single W adatom on 2 ML pseudomorphic Ta/W(110) by r2SCAN+rVV10 (remark: not checked against measurements; the added element's arrangement is assumed) => lowest hopping diffusion barrier 0.652 eV
ZnInGaO4 (space group R3m), As on Ga's site, ordered model, charge +2 by PBEsol (remark: its small supercell probably lowers the symmetry) => As-O bond length (3 nearest O atoms) 1.78 Å, stretching force constant between arsenic and each of its 3 nearest oxygen atoms 14.3 eV/Å², As–O distance (4th nearest O atom) 1.84 Å, bond-stretching force constant k between As and its 4th closest O atom 8.1 eV/Å², As–O distance (5th nearest O atom) 1.86 Å, bond-stretching force constant k between As and its 5th closest O atom 7.3 eV/Å²
amorphous InGaZnO_x (In/Ga/Zn molar ratio 5/1/6), O atom (bonded to 1 In and 2 Zn; 3.73 Å from the defect) at interstitial H (charge -1; as a hydroxyl; nearest metals Zn at 2.4 Å, Zn at 2.5 Å, In at 2.5 Å, Zn at 2.5 Å and In at 2.9 Å) by HSE06 on r2SCAN geometries (remark: such values missed their lab check; a learned potential made the glass; metals trap two of the electrons, and in HSE06 such forms are almost never as stable as charge +1; includes a lasting rearrangement of the glass) => C_Q(¹⁷O) 4.50 MHz
gaseous SiI(OMe)2, name: iododimethoxosilicon by ωB97M-V//ωB97X-D3(BJ) (remark: not checked against measurements) => vertical ionization energy 7.73 eV, adiabatic ionization energy (AIE) 6.45 eV, vertical electron affinity 1.33 eV, adiabatic electron affinity 2.50 eV, anion vertical detachment energy 3.18 eV
a Si dangling bond (backed by one Ge, one O and one Si) near the interface of HfO2/SiO2 on Si0.5Ge0.5(001) strained to Si, 0.7 Å into the Si0.5Ge0.5 from interface 1, the upper (001) face of Si0.5Ge0.5 against SiO2, total charge 0, reaction: Si• + HF → Si-F + H by RPBE + transition-state theory with a kT/h prefactor (remark: one path at one site in one model; the released atom ends up bonded, not free; not checked against measurements) => log10 of the ZPE-corrected forward rate constant in s⁻¹ at 125 °C 3.3, log10 of the ZPE-corrected forward rate constant in s⁻¹ at 400 °C 7.5
amorphous Ga-Zn oxide (Ga:Zn = 2:1), O atom (bonded to 3 Ga; 2.92 Å from the defect) at interstitial H (charge -1; as a hydroxyl; nearest metals Ga at 2.4 Å, Ga at 2.4 Å, Ga at 2.5 Å, Ga at 2.5 Å and Ga at 2.6 Å) by r²SCAN (remark: such values missed their lab check; a learned potential made the glass; metals trap two of the electrons, and in HSE06 such forms are almost never as stable as charge +1) => C_Q(¹⁷O) 3.87 MHz, electric field gradient asymmetry parameter 0.70
the reaction TiBr4* + H* → TiBr3* + HBr* on Si-terminated TiSi(210) (axes b < c < a) by rev-vdW-DF2 (remark: this method missed its lab check; the barrier may be too low, as DFT didn't follow the whole path) => ΔE‡ from the separately adsorbed reactants 1.78 eV
SiO2 on Si0.75Ge0.25(001) strained to Si, Si dangling bond (backed by two Si and one Ge, a centre of the Pb family) near the interface, 0.9 Å into the Si0.75Ge0.25 from interface 1, total charge 0, reaction: Si-H + HCl → Si-Cl + H2 by HSE06 (remark: one path at one site in one model; not checked against measurements) => forward reaction barrier 0.95 eV, reverse energy barrier 1.72 eV, energy of reaction (final minus initial state) -0.78 eV
Ge-for-S substitution in a freestanding 1T-phase HfS2 monolayer by r2SCAN+rVV10 + spin-orbit coupling (remark: such values missed their lab check) => ε(0/−1) − Ev 1.40 eV, Ec − ε(0/−1) 0.16 eV, CTL (0/-1) w.r.t. vacuum -5.24 eV, ε(−1/−2) − Ev 1.75 eV, Ec − ε(−1/−2) -0.19 eV, CTL (-1/-2) w.r.t. vacuum -4.89 eV
ZnTe (zinc telluride), S-on-Te substitution, chemical potentials referenced to the elemental phases by rev-vdW-DF2 with HSE06 band edges (remark: not checked against measurements) => formation energy (EF = Eg/2) -0.65 eV, favoured charge state with the Fermi energy at the middle of the band gap 0.00 e
clean β-Si3N4(0001) surface, reacted acetylacetone (enol) (split into C5H7O2 (on N and Si) and H (on N)), adsorbate coverage of 0.67 per nm² by r2SCAN on r2SCAN+rVV10 geometries (remark: the surface is metastable, as it has a lower form; other products may be lower) => adsorbate-induced vacuum level shift relative to the adsorbate-free surface -0.44 eV
dissociation of adsorbed CH3C(C)C(CH)CH3 into adsorbed CH3C(C)C(C)CH3 and adsorbed H on the Ru/Si-terminated (110) surface of CsCl-type RuSi by rev-vdW-DF2 => carbon-hydrogen distance in the activated complex (bond being broken) 1.65 Å, magnitude of the TS imaginary frequency with the slab atoms held fixed 761 cm-1, Q_ads^TS (Bader, net) -1.92 e, ZPE correction to the forward barrier -0.11 eV
an O vacancy near the interface of amorphous Al2O3 on amorphous InGa3Zn2O8, 2.4 Å into the amorphous InGa3Zn2O8 from interface 1, at a site bonded to 2 Ga + 2 Zn by HSE06 (remark: one site in one model) => net spin moment, q = +2 0.00 μB, minimum Ga-Zn distance across the vacancy (q = +2) 3.17 Å
vacancy-compensated Bi-doped ZrO2 in the antipolar Pbca structure, 18.8% Bi on cation sites, 4.69% V_O on O sites, zero stress, one Zr26Bi6O61 special quasirandom structure (SQS) by r²SCAN (remark: not checked against measurements) => computed band gap (counting any defect levels) 2.7 eV
Al diffusion along the Σ5(210)[001] STGB in fcc Cu by PBEsol (remark: the same calculation in r2SCAN missed its lab check) => energy of Al in the substitutional position above its ground-state configuration there 0.00 eV, energy of the Al_Cu–v_Cu pair above the most favourable Al configuration there 0.31 eV, Al interstitial(cy) energy relative to the Al ground-state configuration there 0.32 eV
reaction Ti(N(CH3)2)4(g) + 7/2 [AlH(CH3)2]2(g) → TiAl2(s) + 4 Al(N(CH3)2)(CH3)2(g) + AlH2(CH3)(g) + 5 CH4(g) by r2SCAN+rVV10//rev-vdW-DF2 (remark: this method missed its lab check, putting depositions too far uphill) => electronic reaction energy ΔEr -1.12 eV, ΔrG at 200 °C, pi = 1 bar for every gas -4.16 eV, ΔrG at 300 °C, pi = 1 bar for every gas -4.82 eV, ΔrG at 400 °C, pi = 1 bar for every gas -5.47 eV
F atom elimination from ReOF2 upon gas-phase electron capture to leave the ReOF⁻ anion by ωB97M-V//ωB97X-D3(BJ) (remark: not checked against measurements) => thermochemical onset at 0 K 3.22 eV
SF6 on dried a-SiO2, free OH density 1.4 × 10¹⁴ cm⁻², with strained, exposed Si, not dissociated, surface concentration 0.69E14 cm-2 by r2SCAN+rVV10 (remark: this method missed its lab check; one small patch, and a learned potential made the glass; the surface is metastable, as it has a lower form) => adsorption energy, negative when adsorption is favourable -0.37 eV
wurtzite CoO(0001) with 5.7 bridging OH per nm² (a model of cobalt's native oxide), reaction O-H* + HfCl4 → O-HfCl3* + HCl at a full inhibitor layer of aniline (bound by aniline + OH* → C6H6N* + H2O; 3.6 per nm²), 1.40 nm² cell by optB88-vdW//r2SCAN+rVV10 (remark: not checked against measurements; a higher saddle may lie on the way; from a constrained structure, not a true saddle; this method nearly closes the oxide's gap) => ETS relative to the separated reactants -1.56 eV, surface reaction barrier starting from the adsorbed state 1.00 eV, inhibitor-induced shift in transition-state energy (inhibited minus uninhibited surface, each at its best site) 0.71 eV
amorphous InGaZnO_x (In/Ga/Zn molar ratio 2/1/2), Zn atom (bonded to 4 O; 3.74 Å from the defect) at interstitial H (charge -1; as a hydroxyl; nearest metals Ga at 2.5 Å, Ga at 2.6 Å, Zn at 2.7 Å, Zn at 2.7 Å and Zn at 3.0 Å) by HSE06 on r2SCAN geometries (remark: such values missed their lab check; a learned potential made the glass; it may ionize in a larger cell; metals trap two of the electrons, and in HSE06 such forms are almost never as stable as charge +1; includes a lasting rearrangement of the glass) => nuclear quadrupole coupling constant C_Q of ⁶⁷Zn -17.9 MHz
cubic NiSi2 (nickel disilicide) (space group Fm-3m), interstitial Ge atom by PBEsol + defect scattering theory (remark: not checked against measurements; the real crystal may never be dilute in its defects) => specific residual resistivity (dilute limit) 10.1 μΩ cm per at.%
the reaction Rh(acac)(CO)2(g) + 27/2 H2O2(g) → Rh(s) + 7 CO2(g) + 17 H2O(g), acac: acetylacetonate by CCSD(T) with measured sublimation enthalpies => ΔH(298 K) of reaction -45.57 eV
HfO2 (Pca2₁), epitaxial constraint: polar phase (101), biaxial strain 0%, orientation chosen by lowest energy for this phase by r2SCAN+rVV10 => volume per cation site 33.10 Å3, in-plane film stress, averaged over the two in-plane directions (tensile > 0) 0.0 GPa
surface reaction AlH2Cl_ads → AlH2_ads + Cl_ads on NiAl(110), Al/Ni termination by optB88-vdW//rev-vdW-DF2 (remark: this method puts whole depositions too far uphill) => reaction energy E_rxn, non-interacting separate adsorbates 0.52 eV